When the (100) face of epsilon-Cu$_{3}$Sn (Pmmn, no. 59) (t$_{film}$ = 4.2 Å) is calculated with PW91 (remark: doubtful: it includes the strain energy of another functional's geometry), the surface energy γ is 0.68 J/m2.
When the (11-20) face of wurtzite gallium(III) antimonide (P6$_{3}$mc, no. 186) (t$_{film}$ = 8.6 Å) is calculated with DFT (PBEsol), the surface energy γ is 0.49 J/m2.
When the (100) face of Sc$_{2}$Se$_{2}$Te (I-4m2, no. 119) (t$_{film}$ = 8.2 Å) is calculated with DFT (PBEsol), the surface energy γ is 0.36 J/m2.
We ran PET-OMAD-S+D3(BJ) (machine-learned potential) on the (100) face of Al$_{3}$PSb$_{2}$ (Imm2, no. 44) (t$_{film}$ = 6.3 Å) and found that its surface energy γ is 0.95 J/m2.
When the (11-20) face of CoPdNi (P3m1, no. 156) (t$_{film}$ = 6.5 Å) is calculated with EAM (force field), the surface energy γ is 1.87 J/m2.
We ran DFT-LDA on the (100) face of titanium orthosilicate (Cmmm, no. 65) (t$_{film}$ = 12.6 Å) and found that its surface energy γ is 1.08 J/m2.
When the (11-20) face of SrSnSe$_{2}$ (R-3m, no. 166) (t$_{film}$ = 6.6 Å) is calculated with DFT (PBEsol) (remark: doubtful: it includes the strain energy of another functional's geometry), the surface energy γ is 0.68 J/m2.
We ran DFT-LDA on the (110) face of ordered PbS$_{0.5}$Se$_{0.5}$ (P4/mmm, no. 123) (t$_{film}$ = 11.9 Å) and found that its surface energy γ is 0.32 J/m2.
When the (100) face of TiTaSiGe (Pmn2$_{1}$, no. 31) (t$_{film}$ = 5.2 Å) is calculated with PET-MAD-S 1.6 (machine-learned potential), the surface energy γ is 1.75 J/m2.
When the (11-20) surface of Cd2ZnSTe2 (P3m1) (8.6 Å film) is calculated with DFT (r2SCAN) (remark: doubtful: it includes the strain energy of another functional's geometry), the surface energy γ is 0.27 J/m2.
When the (10-10) face of magnesium monosulfide (P6$_{3}$mc, no. 186) (t$_{film}$ = 3.4 Å) is calculated with DFT (PBEsol) (remark: doubtful: it includes the strain energy of another functional's geometry), the surface energy γ is 0.55 J/m2.
When the (100) surface of monoclinic AlGaO3 (C2/m) (15.7 Å film) is calculated with revPBE (remark: doubtful: it includes the strain energy of another functional's geometry), the surface energy γ is 0.68 J/m2.